Simulation summary

TaV5Ni2 (space group P-4m2) by SOGGA → ΔEf -0.13 eV atom⁻¹
Sc6AgTe2 (space group P-62m) by PET-OMat-S (machine-learned potential) → ΔEf -0.59 eV atom⁻¹
ordered Al0.375In0.625P0.25Sb0.75 (space group Pm) by DFT-r2SCAN → ΔEf -0.25 eV atom⁻¹
BaLu2NiO5 (space group Immm) by DFT-HSE06 → ΔEf -2.99 eV atom⁻¹